First-principles data

MoCrNi$_2$ (space group No. 139) by r²SCAN → electronic DOS at the Fermi energy 0.89 per eV per atom
La$_2$Ru$_2$Ir$_3$B$_4$ (space group No. 69) by r²SCAN → electronic DOS at the Fermi energy 0.56 per eV per atom
Ba2DyCu3O7 (space group Pmmm) by r²SCAN → electronic DOS at the Fermi energy 0.19 per eV per atom
Au$_4$Zn$_3$ (space group No. 229) by r²SCAN → electronic DOS at the Fermi energy 0.29 per eV per atom
ScPt$_4$Al$_3$ (space group No. 166) by r²SCAN → electronic DOS at the Fermi energy 0.26 per eV per atom
La$_5$Sn$_3$P (space group No. 193) by r²SCAN → electronic DOS at the Fermi energy 0.14 per eV per atom
Ca$_6$SnGe$_2$ (space group No. 71) by r²SCAN → electronic DOS at the Fermi energy 0.20 per eV per atom
MgPtAl3 (space group Pnma) by r²SCAN → electronic DOS at the Fermi energy 0.25 per eV per atom
Ga2Sn (space group P63/mmc) by r²SCAN → electronic DOS at the Fermi energy 0.41 per eV per atom
Au$_3$In$_2$Ga (space group No. 15) by r²SCAN → electronic DOS at the Fermi energy 0.39 per eV per atom
Sc4FeGe8 (space group Pmm2) by r²SCAN → electronic DOS at the Fermi energy 0.35 per eV per atom
ScMn$_6$Sn$_6$ (space group No. 191) by r²SCAN → electronic DOS at the Fermi energy 0.54 per eV per atom
PtAgAu$_2$Sn$_6$ (space group No. 14) by r²SCAN → electronic DOS at the Fermi energy 0.36 per eV per atom
Pd$_8$Sn (space group No. 139) by r²SCAN → electronic DOS at the Fermi energy 0.98 per eV per atom
Zr$_6$RuAs$_2$ (space group No. 189) by r²SCAN → electronic DOS at the Fermi energy 1.07 per eV per atom
Ba$_7$Au$_4$P (space group No. 8) by r²SCAN → electronic DOS at the Fermi energy 0.74 per eV per atom